Simulation summary

PdNiAu6 in I4/mmm, +2% biaxial strain parallel to (001), zero out-of-plane strain by vdW-DF3-opt1 → density of states within about 0.2 eV of the Fermi level 0.489 states/eV per atom
SnGe3Si10 in R3m, -1% biaxial strain in the (0001) plane by DFT-r2SCAN → lattice constant a 3.887 Å, lattice constant c 67.98 Å, density 3.458 g/cm³, mean distance to the nearest neighbour 2.379 Å, shortest distance from Ge to its first shell of neighbours 2.377 Å, longest distance from Ge to its first shell of neighbours 2.520 Å